Hf6ZnAs2 in #189 was studied in r2SCAN meta-GGA, where its density of electronic states at εF equals 0.36 per eV per atom.